Computed values

Task: estimate the r2SCAN result for Zr6CoSe2 in P31m.
Answer: lattice parameter a 7.492 Å and length of lattice vector c 3.580 Å

Q: What does LDA give for the (100) surface of GaB2As2Sb in Imm2 (5.3 Å film)?
A: The WF is 5.19 eV.